| Crystal | Symmetry | Method | Vibrational contribution to the free energy at 50 K [meV per atom] | Vibrational contribution to the free energy at 100 K [meV per atom] | Vibrational contribution to the free energy at 200 K [meV per atom] | Vibrational contribution to the free energy at 298 K [meV per atom] | Vibrational contribution to the free energy at 600 K [meV per atom] | Vibrational contribution to the free energy at 1000 K [meV per atom] |
|---|---|---|---|---|---|---|---|---|
| Mg3B7O13Br | F-43c | r2SCAN | 115 | 115 | 110 | 100 | 45 | -76 |